Calculated properties

## SiHCl3 adsorbed on Ru/Si-terminated CsCl-type RuSi(110) precovered with 16.5 Ru per nm², 0.97 nm² cell
rev-vdW-DF2 results
remark: this method missed its lab check on clean surfaces; the program warned about an electronic state; an adsorbed state may be short-lived; it may split as it lands
adsorption energy E_ads (negative = bound): -0.73 eV

## SiHCl₃ on Si₀.₅Ge₀.₅(100) where every dimer has OH on its Si atom and H on its Ge atom, these alternating sides along the row, molecular adsorbate, areal density 0.82 nm⁻²
HSE06-D3//r2SCAN+rVV10 results
remark: not checked against measurements; one random arrangement of the alloy; at best metastable, as a reacted form is lower in r2SCAN+rVV10
adsorption energy (negative if bound): -0.58 eV

## Al(C2H5)2(EtCp) adsorbed on Al-terminated NiAl(100)
RPBE//rev-vdW-DF2 results
remark: the same calculation in rev-vdW-DF2 missed its lab check; an adsorbate's ring lies on the surface, and has nearly left its metal; some starts fell apart, so it may be short-lived
adsorption energy E_ads (negative = bound): -0.89 eV
energy of formation from Al(s), CH₄(g) and H₂(g): 10.35 eV

## CH₃CH(CH₃)OH adsorbed on Mo(110) with a precoverage of 2.7 CH₂CHCH₂ nm⁻², 1.12 nm² of surface per periodic cell
optB88-vdW//rev-vdW-DF2 results
remark: the same calculation in rev-vdW-DF2 missed its lab check on clean surfaces
adsorption energy E_ads (negative = bound): -0.82 eV
change in adsorption energy relative to the clean surface (positive = weaker binding): 0.26 eV

## chd adsorbed on Rh(111) precovered with 11.9 H per nm², 1.01 nm² cell, chd: 1,3-cyclohexadiene
RPBE//rev-vdW-DF2 results
remark: the same calculation in rev-vdW-DF2 missed its lab check on clean surfaces
adsorption energy E_ads (negative = bound): -0.18 eV
change in adsorption energy relative to the clean surface (positive = weaker binding): 0.52 eV

## NO on α-cristobalite SiO₂ (101) with 4.9 F per square nanometre, molecular adsorbate, areal density 0.61 nm⁻²
RPBE-D3//r2SCAN+rVV10 results
remark: not checked against measurements
adsorption energy (negative if bound): -0.13 eV

## pyridine adsorbed on fluorinated hexagonal La2O3(0001), with 15.0 F per nm², molecular adsorbate, areal density 0.83 nm⁻²
r2SCAN+rVV10 results
remark: not checked against measurements; one of several forms of this termination; the surface is metastable, as it has a lower form
adsorption energy (negative if bound): -1.05 eV

## BCl3 adsorbed on hydroxylated α-Al2O3(1-102), with 4.1 terminal OH and 4.1 bridging OH per nm², coverage 0.82 per nm², intact
HSE06-D3//r2SCAN+rVV10 results
remark: not checked against measurements
adsorption energy (negative if bound): -2.02 eV

## Ru(dmpd)2 adsorbed on Ru(0001) precovered with 7.5 CO per nm², 1.59 nm² cell, dmpd: 2,4-dimethylpentadienyl
RPBE//rev-vdW-DF2 results
remark: the same calculation in rev-vdW-DF2 missed its lab check on clean surfaces
adsorption energy E_ads (negative = bound): 2.70 eV
change in adsorption energy relative to the clean surface (positive = weaker binding): 1.75 eV

## adsorbed HCOOH on Ir(100)
r2SCAN+rVV10//rev-vdW-DF2 results
remark: the same calculation in rev-vdW-DF2 missed its lab check
adsorption energy E_ads (negative = bound): -1.06 eV
E_form (ref. H₂O(g), CH₄(g), H₂(g)): 1.20 eV

## SiH2Cl2 adsorbed on Co/Si-terminated CoSi(100) precovered with 1.9 (EtCp) per nm², 1.56 nm² cell
optB88-vdW//rev-vdW-DF2 results
remark: the same calculation in rev-vdW-DF2 missed its lab check on clean surfaces; it may split as it lands
adsorption energy E_ads (negative = bound): -1.78 eV

## hexafluorobutadiene adsorbed on fluorinated bixbyite In2O3(111), with 3.4 bridging F per nm², molecular adsorbate, areal density 0.56 nm⁻²
r2SCAN+rVV10 results
remark: not checked against measurements; electrons probably enter the slab's conduction band, so it's sensitive to the cell and method; a lower structure may have been missed; a bond of the surface opens
adsorption energy (negative if bound): -1.89 eV

## XeF2 adsorbed on bare rutile TiO2(110), coverage 0.87 per nm², intact
RPBE-D3//r2SCAN+rVV10 results
remark: not checked against measurements; depends on the slab's thickness; at best metastable, as a reacted form is lower in r2SCAN+rVV10
adsorption energy (negative if bound): -0.62 eV

## Ni(EtCp)2 adsorbed on Ni/Si-terminated NiSi(111) precovered with 2.6 H per nm², 1.54 nm² cell
rev-vdW-DF2 results
remark: this method missed its lab check on clean surfaces
adsorption energy E_ads (negative = bound): -1.79 eV
change in adsorption energy relative to the clean surface (positive = weaker binding): 0.36 eV

## single I atom bound to the Si-terminated tetragonal WSi₂(112) slab already carrying 12.9 O adatoms per nm², 1.24 nm² of surface per periodic cell
r2SCAN+rVV10//rev-vdW-DF2 results
remark: the same calculation in rev-vdW-DF2 missed its lab check on clean surfaces; the surface itself rearranges; may include a further rebuilding of the surface
adsorption energy E_ads (negative = bound): -2.19 eV
change in adsorption energy relative to the clean surface (positive = weaker binding): 0.65 eV